{"formula": "Sc₄Ir₇Si₆", "sg": "No. 229", "xc": "DFT-r2SCAN", "highest phonon frequency [cm-1]": 405, "mean phonon frequency [cm-1]": 219, "Debye temperature of the mean phonon frequency [K]": 421, "widest phonon gap [cm-1]": 61, "zero point energy [meV/atom]": 40.8, "isochoric specific heat at 298 K [J/(g K)]": 0.224}
{"formula": "Cu2ZrTeSe2", "sg": "C2/m", "case": "holes", "xc": "HSE06 with spin–orbit coupling", "Seebeck coefficient at 300 K (doping 1e+18 per cm³) [μV/K]": 411, "Seebeck coefficient at 300 K (doping 1e+19 per cm³) [μV/K]": 221, "Seebeck coefficient at 300 K (doping 1e+20 per cm³) [μV/K]": 63}